{"compound": "Ag2GeSe2S(110)", "space_group": "Cmc21", "system": "SeS termination above Ge, from the bulk band edges", "method": "HSE06", "electron affinity (EA) [eV]": 4.86}